DFT results

With PET-OMat-S (machine-learned potential), we obtain for trirutile-type Bi2MgO6 an average volume per atom of 13.4 Å3/atom.

Calculations on In4Sb4SeS3 (Cm) with rev-vdW-DF2 yield an average volume per atom of 31.2 Å3/atom.